{"compound": "PtTiMo6", "space_group": "#200", "method": "PET-OMAD-S (machine-learned potential)", "ΔE_f [eV atom⁻¹]": -0.10}
{"compound": "lithium indium oxide", "space_group": "#123", "method": "vdW-DF2", "ΔE_f [eV atom⁻¹]": -1.55}
{"compound": "BaPbTi2O6", "space_group": "P4/mmm", "method": "DFT (LDA)", "ΔE_f [eV atom⁻¹]": -3.10}
{"compound": "InSc2YN4", "space_group": "#10", "method": "DFT-PBE", "ΔE_f [eV atom⁻¹]": -1.33}
{"compound": "ReNbS2Se2", "space_group": "#187", "method": "r2SCAN+rVV10", "remark": "doubtful: it includes the strain energy of another functional's geometry", "ΔE_f [eV atom⁻¹]": -0.73}
{"compound": "MoZrHfSe6", "system": "freestanding sheet", "method": "MACE-MPA-0 (machine-learned potential)", "ΔE_f [eV atom⁻¹]": -1.02}
{"compound": "Sr2HfTiO6", "space_group": "P4/mcc", "method": "DFT-PBEsol", "remark": "doubtful: it includes the strain energy of another functional's geometry", "ΔE_f [eV atom⁻¹]": -3.39}
{"compound": "ordered Si0.5Ge0.5", "space_group": "#156", "method": "SCAN", "ΔE_f [eV atom⁻¹]": 0.04}
{"compound": "Sc4InN5", "space_group": "I4/mmm", "method": "SevenNet-l3i5 (machine-learned potential)", "ΔE_f [eV atom⁻¹]": -1.49}
{"compound": "LiHTaNbO6", "space_group": "#146", "method": "DFT-PBE", "remark": "doubtful: it includes the strain energy of another functional's geometry", "ΔE_f [eV atom⁻¹]": -2.27}
{"compound": "NbOTe", "space_group": "#31", "method": "DFT-PBE", "remark": "doubtful: it includes the strain energy of another functional's geometry", "ΔE_f [eV atom⁻¹]": -1.23}
{"compound": "Al3P2As", "space_group": "#9", "method": "DFT-PBEsol", "ΔE_f [eV atom⁻¹]": -0.52}